Task: estimate the r²SCAN result for Ca2SnO4 [Pmc21].
Answer: calculated electronic band gap 3.48 eV
In experiments on Ca2SnO4 (Pbam), the band gap is 5.05 eV.

Q: What does r²SCAN give for Al<sub>3</sub>Ga<sub>2</sub>La<sub>3</sub>O<sub>12</sub> [I4<sub>1</sub>/acd, tetragonal]?
A: The bulk modulus is 168 GPa.

Task: estimate the r2SCAN+U result for NiCs<sub>5</sub>O<sub>4</sub> [P2<sub>1</sub>/c, monoclinic] (remark: the magnetic order is undecided).
Answer: total magnetic moment per atom 0.15 Bohr magnetons per atom

Q: What does r²SCAN give for VNb<sub>4</sub>C<sub>5</sub> [I4/m, tetragonal]?
A: The theoretical density is 7.35 g cm⁻³, the decomposition energy (negative if stable) is 52 meV atom⁻¹, the atomisation energy per atom is 7.43 eV/atom and the N(E<sub>F</sub>) is 0.38 per eV per atom.

Q: What does r2SCAN+rVV10 give for Cd<sub>3</sub>Hg<sub>3</sub>K<sub>2</sub>PoTe<sub>6</sub> [P-6, hexagonal]?
A: The ΔE<sub>f</sub> is -0.48 eV/atom.

Task: estimate the r²SCAN result for ScMg<sub>2</sub>KS<sub>4</sub> [P-3m1, trigonal].
Answer: mean atomic volume 22.9 Å³ per atom

Task: estimate the HSE result for calcium hafnate (CaHfO<sub>3</sub>) [R3c, rhombohedral].
Answer: total magnetic moment per atom 0.00 Bohr magnetons per atom

Q: What does r²SCAN give for FeReB [Pnma, orthorhombic]?
A: The maximum local magnetic moment is 2.35 μ_B, the volume magnetization μ<sub>0M</sub> is 0.00 T, the magnitude of the spin polarization at the Fermi level is 0.00 % and the energy by which FM order is favored over the best competing order is -12 meV per magnetic atom.